{"formula": "bare (101̄0) face of ruthenium", "case": "reaction MoO2Cl2 → MoOCl2* + O* at a full inhibitor layer of aniline (bound by aniline → C6H6N* + ½ H2; 3.3 per nm²), in-plane cell area 0.92 nm²", "xc": "optB88-vdW//r²SCAN+rVV10", "remark": "not checked against measurements; its electronic state is in doubt; r2SCAN+rVV10's magnetism here may be an artefact; the inhibitors move aside, over an unknown barrier", "final-state energy with products adsorbed, relative to reactants at infinite separation [eV]": -1.60}
{"formula": "bare TiN(100) surface", "case": "iodoethane adsorbed, surface cell area 1.16 nm², p = 10 Pa", "xc": "transition-state theory on rev-vdW-DF2//r²SCAN+rVV10", "remark": "not checked against measurements", "lg θ_eq for molecular adsorption at 250 °C, with no reactions considered": -7.1}
{"formula": "bare (111) face of copper", "case": "reaction [C6H5S]* + HfCl4 → Cl* + [C6H5S]HfCl3 at a full inhibitor layer of benzenethiol (bound by PhSH → C6H5S* + ½ H2; 5.4 per nm²), surface cell area 1.48 nm², p = 10 Pa", "xc": "transition-state theory on optB88-vdW//r²SCAN+rVV10", "remark": "not checked against measurements; from a constrained structure, not a true saddle; the top may be a constrained point on the way into the layer; with estimated vibrations", "Arrhenius activation energy E_a with the adsorbed state as initial state, T = 250 °C [eV]": 1.14, "common logarithm of the forward reaction rate coefficient (per second, from the adsorbed state) at 250 °C": 1.7, "log10(k_rev/s⁻¹) at 250 °C": 8.2, "log10 of the reaction probability per surface collision at 250 °C": -11.1}
{"formula": "a-SiO₂ (4.1 OH/nm²)", "case": "reaction O-H* + Ru(tmm)(CO)3 → O-Ru(CO)3(tmm·H)* (Ru(tmm)(CO)3 = tricarbonyl(trimethylenemethane)ruthenium) at a full inhibitor layer of phenylphosphonic acid (bound by PhPO3H2 + OH* → PC6H6O3* + H2O; 3.4 per nm²), less one molecule per cell,, surface cell area 1.45 nm², p = 10 Pa", "xc": "transition-state theory on r²SCAN+rVV10", "remark": "not checked against measurements; one patch of a glass that a learned potential made; the slab has a lower form; with estimated vibrations", "log₁₀ of the Arrhenius prefactor for the surface reaction starting from the adsorbed state, in s⁻¹, at 250 °C": 11.9, "common logarithm of the forward reaction rate coefficient (per second, from the adsorbed state) at 250 °C": -2.5}
{"formula": "bare (110) face of tungsten", "case": "reaction C6H13F3NSi* → C3H4F3* + C3H9NSi* at a full inhibitor layer of (dimethylamino)dimethyl(3,3,3-trifluoropropyl)silane (bound by SiMe2(C2H4CF3)(NMe2) → SiC6H13NF3* + CH3*; 1.3 per nm²), in-plane cell area 1.48 nm²", "xc": "transition-state theory on rev-vdW-DF2//r²SCAN+rVV10", "remark": "r2SCAN+rVV10 missed its lab check on layers' densities and losses; the products may lie far above their lowest places; with estimated vibrations", "log10(k_rev/s⁻¹) at 250 °C": 7.6}
{"formula": "a-HfO₂ (6.7 OH/nm²)", "case": "reaction O-H* + ZnEt2 → O-ZnEt* + C2H6 (ZnEt2 = diethylzinc) at a full inhibitor layer of (dimethylamino)trimethylsilane (bound by SiMe3(NMe2) + H* → SiC3H9* + C2H7N; 2.5 per nm²), surface cell area 1.19 nm², p = 10 Pa", "xc": "transition-state theory on rev-vdW-DF2//r²SCAN+rVV10", "remark": "not checked against measurements; one patch of a glass that a learned potential made; with estimated vibrations", "Arrhenius activation energy E_a with the adsorbed state as initial state, T = 250 °C [eV]": 0.60, "common logarithm of the forward reaction rate coefficient (per second, from the adsorbed state) at 250 °C": 5.2, "log10(k_rev/s⁻¹) at 250 °C": -4.7, "log10 of the reaction probability per surface collision at 250 °C": -8.4}
{"formula": "bare Mo(110)", "case": "reaction MoF6 → MoF5* + F* at a full inhibitor layer of aniline (bound by aniline → C6H6N* + ½ H2; 2.6 per nm²), 1.54 nm² cell, gas at 10 Pa", "xc": "transition-state theory on rev-vdW-DF2//r²SCAN+rVV10", "remark": "not checked against measurements; each molecule is taken to wait as the bound ion; the adsorbed precursor is ionized, so this holds only at about one per cell; the inhibitors move aside, over an unknown barrier; the product can fall back, so it assumes a further step that takes 1 s; with estimated vibrations", "log₁₀ of the net reaction rate per surface site (s⁻¹) at 250 °C, side reactions ignored": -4.0, "log₁₀ of the net reaction rate per surface site (s⁻¹) at 400 °C, side reactions ignored": -3.5, "log₁₀ of the net reaction rate per surface site (s⁻¹) at 550 °C, side reactions ignored": -4.5}
{"formula": "Cu2O(100) with 5.6 bridging OH per nm² (a model of copper's native oxide), carrying the product of O-H* + Ru(acac)2(CO)2 → O-Ru(acac)(CO)2* + Hacac", "case": "reaction Ru(acac)(CO)2* + H2 → RuH(CO)2* + Hacac, 1.43 nm² cell, gas at 10 Pa", "xc": "transition-state theory on HSE06-D3(BJ)//r²SCAN+rVV10", "remark": "not checked against measurements; the precursor's own reaction is doubtful; the reference surface relaxed to a lower form; the surface rearranged as it relaxed", "k_B T² d ln k_des/dT for the gaseous product at 250 °C [eV]": 1.60, "log10 k in s⁻¹ for the product desorption step at 250 °C": 4.3}
{"formula": "bare amorphous Al₂O₃ surface", "case": "reaction Ru(PhEt)(Et-chd) → Ru(PhEt)* + Et-chd (Ru(PhEt)(Et-chd) = (1-ethyl-1,4-cyclohexadiene)(ethylbenzene)ruthenium), surface cell area 1.11 nm², p = 10 Pa", "xc": "transition-state theory on r²SCAN+rVV10", "remark": "one patch of a glass that a learned potential made", "k_B T² d ln k_des/dT for the gaseous product at 250 °C [eV]": 0.83, "log10(ν_des / s⁻¹) of the gaseous product at 250 °C": 16.8, "log10 k in s⁻¹ for the product desorption step at 250 °C": 8.8}